Crystal; Space group; System; Method; Result
HfV2WN4; Pmm2, No. 25; on the lattice of HfNb2WN4; HSE; DOS near E_F (about ±0.2 eV) 0.160 states/eV per atom
Pt3SiGe; Cmcm, No. 63; -; PET-OMat-S (machine-learned potential); E_f -0.56 eV per atom